Computed values

Crystal, Space group, Case, Theory, Result
monoclinic Mg5Pd2Ga5 (31-2), C2/m, -, DFT-r2SCAN, specific surface energy 0.9 J/m2
orthorhombic Sr4GaON3, Pbca, -, DFT-HSE06, theoretical E_g^dir 2.29 eV; theoretical band-gap energy (incl. SOC) 2.27 eV
tetragonal HfTi2Al5, I4/mmm, -, DFT-r2SCAN, mean atomic volume 16 Å3/atom
orthorhombic Sc2Cu3Al5 (043), Cmc21, -, DFT-r2SCAN, specific surface energy 1.6 J/m2
rhombohedral Ni3AlO6, R3, -, r2SCAN+U, formation enthalpy -1.5 eV/atom
rhombohedral ScHfN2, R-3m, spin-orbit: if heavy, "the Boltzmann equation for a metal (r2SCAN, scaled by Ziman's formula, with PBEsol's spin-orbit correction)", "phonon-limited resistivity at 77 K from the Ziman formula (r2SCAN, including any spin-orbit correction) 0.76 micro-ohm cm"
trigonal WAlSi, P3212, -, DFT-r2SCAN, mean atomic volume 14 Å3/atom
spinel Y2CdS4, Fd-3m, -, DFT-HSE06, theoretical E_g 2.1 eV